DFT results

According to DFT-r2SCAN, triclinic N2OTi2 [P1] has an electrons per atom (filled shells, Ti 3d) of 2.1, a band centre from the valence band top (filled shells, Ti 3d) of -3.26 eV, an electrons per atom (filled shells, O 2p) of 4.9, a band centre from the valence band top (filled shells, O 2p) of -4.00 eV, an electrons per atom (filled shells, N 2p) of 4.1 and a band centre from the valence band top (filled shells, N 2p) of -2.53 eV. At the DFT-r2SCAN level, hexagonal Sc3AuAl3Si2 (scandium gold aluminum silicide) [P-62m] shows an electrons per atom (filled shells, Si 3p) of 3.2 and a band centre from the Fermi level (filled shells, Si 3p) of -3.60 eV.